r²SCAN gives Al2BeGeAs4 (I-42m) a magnetization M of 0.00 μB/atom.